Calculated properties

With r2SCAN+rVV10, we obtain for a surface Zr atom (bonded to 6 O, and to Cl of the adsorbate; 1.5 Å below the adsorbate-free surface's top heavy atom; one of 2 alike) beside intact adsorbed HfCp2Cl2 on hydroxylated monoclinic ZrO2(-111), with 4.5 bridging OH per nm² (coverage 0.75 per nm²) (remark: partly dissociated, with a bond stretched by over 18%; at best metastable, as a reacted form is lower; a bond of the surface opens) a Zr-O bond length (min) of 2.05 Å, a longest Zr–O bond length of 2.30 Å and a Zr(surface)-Cl(adsorbate) bond distance of 2.78 Å.
Calculations on the gas-phase abstraction IrH(PF3)4 + H → Ir(PF3)4 + H2 with ωB97X-D3(BJ) yield a 298 K reaction entropy at 1 bar of 22.1 J/(mol K) and a change in zero-point energy on reaction of 4.1 kJ/mol.
With r2SCAN meta-GGA, we obtain for migration of the Ni interstitial in zircon-type ZrSiO<sub>4</sub> (path: the lowest for long-range travel along one line, charge +2) (remark: the supercell may bias an open shell's anisotropy; not checked against measurements) a rate of change of the diffusion barrier with equibiaxial tensile strain in the (001) plane of -90 meV/% and a strain sensitivity of the diffusion (migration) barrier, ∂E<sub>m</sub>/∂ε, uniaxial stress along [100], tension positive of -43 meV/%.
Calculations on migration of the P interstitial in trimolybdenum silicide in No. 223 (highest-lying saddle configuration for diffusion in 3D, phosphorus neighboured by 5 Mo and 2 Si, host molybdenum dislodged from lattice sites) with r2SCAN meta-GGA yield a Bader charge on P of -1.18 e and a V<sub>Bader</sub>(P) of 14.0 Å³.
With r2SCAN+rVV10, we obtain for interstitial Na in 2H-MoTe2 in P63/mmc a minimum Na–Te interatomic distance in charge state +1 of 2.83 Å.
With rev-vdW-DF2, we obtain for atomic N on the stepped Rh(211) surface (1.4 N/nm², most stable site) a lowest of three vibrational eigenfrequencies with only the N atom free to move of 462 cm⁻¹, a second lowest of the three N normal-mode frequencies in a rigid host of 513 cm⁻¹ and a highest of the three vibrational frequencies of N (host atoms fixed) of 515 cm⁻¹.
With DFT (PBEsol), we obtain for the band of the umbrella of CH3 bonded to N (4 modes per cell) at the reacting site before the step N-Hf(NH2)(NMe2)2* + NH3 → N-Hf(NH2)2(NMe2)* + HNMe2 (earlier: Hf(NMe2)4 binds at N-H and loses NMe2 as HNMe2, then NH3 replaces the grafted group's NMe2 with NH2, releasing HNMe2) on NH<sub>2</sub>/NH-terminated β-Si<sub>3</sub>N<sub>4</sub>(0001) (6.0 NH<sub>2</sub> nm⁻², 6.0 NH nm⁻²) (slab model with a cell area of 1.5 nm²) (remark: such values missed their lab check in r2SCAN+rVV10) an intensity-weighted mean harmonic frequency of 1372 cm⁻¹.
Calculations on gaseous c-C3F6 (name: hexafluorocyclopropane) with binary-encounter-Bethe (BEB) theory on G0W0 levels//ωB97X-D3(BJ) (remark: not checked against measurements) yield an electron-impact TICS at 15 eV of 0.229 Å², an electron-impact TICS at 20 eV of 1.24 Å², an electron-impact TICS at 30 eV of 4.55 Å², an electron-impact TICS at 50 eV of 8.52 Å², an electron-impact TICS at 70 eV of 10.3 Å² and an electron-impact TICS at 100 eV of 11.2 Å².
With r2SCAN + T-matrix and Boltzmann transport, we obtain for Ni on the Ga site in zinc-blende gallium(III) arsenide in No. 216 (neutral defect with 3 unpaired electrons, concentration 1 × 10²⁰ cm⁻³, T = 300 K, RTA) (remark: this method missed its lab check; leaves out scattering by the defect's spin or reorientation) a cut-off frequency below which phonon modes account for 50% of the lattice heat conduction of 1.7 THz and a phonon mean free path at 50% cumulative thermal conductivity of 180 nm.
Calculations on Sr-substituted Pbca Hf<sub>0.5</sub>Zr<sub>0.5</sub>O<sub>2</sub> (antipolar orthorhombic), Sr/(all cations) = 3.12%, compensating O vacancy site fraction = 1.56% (ε<sub>xx</sub> = ε<sub>yy</sub> = -3% referred to the polar phase's (001) plane, this phase's own lowest-energy orientation, one SQS realization, Zr<sub>16</sub>Hf<sub>15</sub>SrO<sub>63</sub>) with HSE06 on r2SCAN+rVV10 geometries (remark: not checked against measurements) yield a calculated bandgap (counting any defect levels) of 5.61 eV.
Calculations on Se on Zn's site in zinc-blende ZnSe in F-43m (net spin 0 μB at charge +2 and 1 μB at charge +1) with r2SCAN meta-GGA (remark: a lower electronic state was found; the carrier changes its orbital on the way; one charge would lose its carrier to a band; from an extrapolated curve; such barriers missed their lab check, and real ones can be far lower) yield a classical thermal barrier for electron capture from the 1D configuration-coordinate model, starting charge state +2 of 0.28 eV.
Calculations on Fe on Ga's site next to P on N's site in wurtzite GaN in P63mc (charge 0, spin 5/2, about C3v symmetry, nucleus: Ga with 4 N at 1.96 to 1.97 Å, 5.54 Å from the atom with the most spin) with DD-PBE0 on HSE06 geometries yield a ⁶⁹Ga quadrupole coupling constant of 5.20 MHz and a site spin magnetisation (Voronoi-cell integration) of 0.004 electrons.